Calculated properties

| compound | space group | method | ΔE_f [eV per atom] |
|---|---|---|---|
| monoclinic C12H16CaCl2N4O4 | C2/c, no. 15 | r2SCAN+rVV10 | -0.54 |